First-principles data

crystal; symmetry; system; method; remark; result
SiGe5N8; Pm; +3.6% shear strain between [001] and [010]; DFT-LDA; -; calculated bandgap 2.68 eV
Ag2AlGa4InLa2; Pmm2, #25; -; MACE-MPA-0 (machine-learned potential); -; enthalpy of formation -0.48 eV per atom
AlSbSi; P3m1, #156; (11-20)-plane biaxial strain: -1.5%; DFT (PBEsol); -; "E(ε) − E(0) 4.671 meV per atom; avg. in-plane stress (+ = tension) -1.899 GPa"
Ba3O9Ti2Zr; Pmm2, #25; (010)-plane biaxial strain: +3%; DFT (PBEsol); -; "E(ε) − E(0) 17.14 meV per atom; avg. in-plane stress (+ = tension) 6.561 GPa"
Cd2Hg2S3Se; P4/mmm, #123; -; MACE-MPA-0 (machine-learned potential); -; bulk modulus K 65 GPa
Ac2MnO4; I4/mmm, #139; -; HSE06 hybrid DFT; -; magnetization M 0.67 μB per atom
CS2; R-3c; -; optB86b-vdW; -; calculated bandgap 2.85 eV
AlGa7Se7Te; P3m1, #156; uniaxial [1-100] strain of +1%, laterally clamped; HSE06+D3; -; "average nearest-neighbor distance ⟨d_NN⟩ 2.470 Å; smallest first-neighbour distance of tellurium 2.595 Å; largest Te–ligand distance in the first coordination shell 2.599 Å"
ScAl3N4; P-43m; -; SG4; -; bulk modulus K 186 GPa
GeMn16Sn; C2/m, #12; uniaxial [010] strain of +3.6%, laterally clamped; r2SCAN meta-GGA; doubtful: the average over energy may be far from the value at the Fermi level itself, and can even change the other way; density of states N(E) averaged over approximately E_F ± 0.4 eV 1.098 states/eV per atom
In3IrPdTi3; P-6, #174; -; SevenNet-l3i5 (machine-learned potential); -; bulk modulus K 95 GPa
BaSn2SrZn2; P-3m1, #164; -; r2SCAN meta-GGA; -; "unit cell dimension a 4.655 Å; c lattice constant 9.564 Å; ρ_calc 5.489 g/cm^3; average nearest-neighbor distance ⟨d_NN⟩ 2.985 Å"